When the gas-phase dissociation i-C3F7CN⁻ (much stretched) → (CF3)2CCN⁻ + F (parent molecule: heptafluoroisobutyronitrile) is calculated with ωB97M-V//ωB97X-D3(BJ) (remark: not checked against measurements), the energy change on dissociation at 0 K is 1.76 eV.
When As on In's site in zinc-blende InP (F-43m) (charge +2, no free-carrier scattering, 1e20 defects/cm³) is calculated with HSE06 (partly with r²SCAN force constants) + T-matrix and Boltzmann transport (remark: the same calculation in r2SCAN missed its lab check on dopants that give free carriers), the lattice thermal conductivity κ_L at 300 K in the mass-only approximation for defect scattering is 53.8 W/mK.
When the reaction [C2H3O2]* + Ru(chd)(CO)3 → [C2H3O2]Ru(chd)(CO)2* + CO (Ru(chd)(CO)3 = tricarbonyl(1,3-cyclohexadiene)ruthenium) at a full inhibitor layer of acetic acid (bound by AcOH + OH* → C2H3O2* + H2O; 0.7 per nm²) on amorphous SiO2 with a methylated surface, used as a model of SiOCH, having 2.8 Si-CH3 and 1.4 OH per square nanometer (1.45 nm² periodic slab model) is calculated with optB88-vdW//r²SCAN+rVV10 (remark: not checked against measurements; one patch of a glass that a learned potential made; the slab may have a lower form), the energy change of reaction from isolated reactants to adsorbed products is 0.78 eV and the reaction energy from the separated reactants to the separated products is 0.94 eV.
When tricarbonyl(trimethylenemethane)ruthenium adsorbed on a full inhibitor layer of aniline (bound by aniline + OH* → C6H6N* + H2O; 4.5 per nm²), less one molecule per cell, on amorphous Al2O3 with 7.2 OH per nm² (1.11 nm² cell, gas at 10 Pa) is calculated with transition-state theory on optB88-vdW//r²SCAN+rVV10 (remark: not checked against measurements; one patch of a glass that a learned potential made; the slab has a lower form; with estimated vibrations), the log10 θ_eq of the intact molecule at 250 °C, neglecting reactions is -8.0.